Simulation summary

According to PBEsol on HSE06 geometries, the Hf_Al–V_N center in wurtzite AlN (charge 0, spin 1, about Cs symmetry, nucleus: N with 4 Al at 1.87 to 1.92 Å, 3.63 Å from the atom with the most spin, mean of 2 alike) has an isotropic hyperfine parameter A_iso of ¹⁴N of 8.54 MHz, a ¹⁴N dipolar HFCC A_dip (A∥ = A_iso + 2A_dip) of 1.19 MHz, a CQ(¹⁴N) of -0.14 MHz and a Voronoi atomic spin population ρ of 0.054 electrons.